Simulation summary

HSE predicts that a neutral S vacancy (3-fold site) in AuSbS2 (space group P-1) (32-atom cell) has a theoretical widest gap near the Fermi level of 1.362 eV and a theoretical gap between filled and empty levels of 1.362 eV.
GGA-PBEsol gives a (101) slab of Rb4SSe (space group P4/mmm, tetragonal) (18.0 Å thick film) an electron affinity of 1.19 eV.
r²SCAN predicts that a (110) slab of intermetallic Ti3CuZn2 (space group P4/mmm, tetragonal) (3.9 Å thick film) has a density of states within about 0.2 eV of the Fermi level of 1.836 states/eV per atom.
r²SCAN+rVV10 predicts that BaNi3P2 (barium nickel phosphide) (space group C2/m, monoclinic) has a volume of 16.2 Å³/atom.